formula; space group; case; theory; remark; result
nitrogen substituting for oxygen in amorphous InGaZnO₄; -; at an O site with original bond lengths of 1.83 and 1.85 Å (Ga–O) and 1.96 Å (Zn–O); HSE06; "a learned potential made the glass; not checked against measurements, and a related check on crystals missed; one site in one model"; transition level above valence band (+1/-1) 1.61 eV
alpha-CaF₂; -; P_Ca defect; r2SCAN with HSE06 band edges; "an unsure finite-size correction; a charge may not be stable; the host's gap may be too narrow"; "transition level above valence band (-2/-3) 7.71 eV; transition level below conduction band (-2/-3) 1.74 eV; transition level above valence band (-3/-4) 7.72 eV; transition level below conduction band (-3/-4) 1.72 eV"
interstitial C inside the layer in free-standing monolayer 2H-MoTe2; -; -; rev-vdW-DF2; such values missed their lab check; "transition level above valence band (0/-1) 1.56 eV; transition level below conduction band (0/-1) -0.45 eV; transition level relative to the vacuum level (0/-1) -3.52 eV; transition level above valence band (-1/-2) 1.62 eV; transition level below conduction band (-1/-2) -0.51 eV; transition level relative to the vacuum level (-1/-2) -3.46 eV"
O_i in a-In-Ga-Zn-O (In:Ga:Zn = 5:1:3); -; at a site where it rests at charge 0 as a peroxide ion, with O bonded to In at 2.15 Å, In at 2.15 Å, Ga at 2.33 Å, and O bonded to Ga at 1.91 Å, In at 2.51 Å; r2SCAN; "a learned potential made the glass; not checked against measurements, and a related check on crystals missed; one site in one model"; transition level above valence band (0/-2) 0.60 eV
GaAl₇N₈ (gallium aluminum nitride); Cm; H_N defect, ordered alloy, Wyckoff position 4b coordinated by 3 Al and 1 Ga atoms at 1.90 Å on average; r2SCAN with HSE06 band edges; the host's gap may be too narrow; "transition level above valence band (+2/0) 2.94 eV; transition level below conduction band (+2/0) 2.29 eV; transition level above valence band (0/-1) 4.47 eV; transition level below conduction band (0/-1) 0.76 eV"
cobalt atom replacing tungsten next to a missing selenium atom in a free-standing 2H-WSe₂ monolayer; -; -; rev-vdW-DF2; such values missed their lab check; "transition level above valence band (-1/-2) 1.88 eV; transition level below conduction band (-1/-2) -0.28 eV; transition level relative to the vacuum level (-1/-2) -3.43 eV"
Ga on In's site in free-standing monolayer InSe; -; -; r2SCAN+rVV10 + spin-orbit coupling; such values missed their lab check; "transition level above valence band (+2/+1) -1.08 eV; transition level below conduction band (+2/+1) 3.13 eV; transition level relative to the vacuum level (+2/+1) -7.32 eV; transition level above valence band (+1/0) -0.27 eV; transition level below conduction band (+1/0) 2.32 eV; transition level relative to the vacuum level (+1/0) -6.51 eV"
α-Al₂O₃; -; P_Al defect; G0W0@r2SCAN + r2SCAN relaxation energies; "an unsure finite-size correction; the host's gap may be too narrow; not converged with the cell's size; not checked against measurements"; transition level above valence band (-2/-4) 8.11 eV